Calculated properties

## intermetallic TiMo (P4/mmm, No. 123), with the lattice vectors of TiAl
GGA-PBE results
N(E) within ~0.2 eV of EF: 1.571 states/eV per atom
Fermi velocity averaged over the Fermi surface: 3.708 10⁵ m/s
polarization-averaged intraband plasma energy: 6.684 eV
unscreened plasma energy in the basal plane: 6.793 eV
Drude plasma frequency for light polarized along c: 6.460 eV
product of resistivity and electron mean free path, averaged over directions: 5.096 10⁻¹⁶ Ω m²

## intermetallic Mn2Co3Ni3 (P-4m2, No. 115)
GGA-PBEsol results
N(E) within ~0.2 eV of EF: 1.391 states/eV per atom
spin polarization around the Fermi energy: 29.78 %
largest on-site spin moment: 2.531 Bohr magnetons